Simulation summary

| crystal | symmetry | functional | formation energy [eV per atom] |
|---|---|---|---|
| Sc3InAlN5 | R3m | PBE | -1.23 |
| PdZn3Mn4 | No. 229 | MACE-MPA-0 (machine-learned potential) | -0.02 |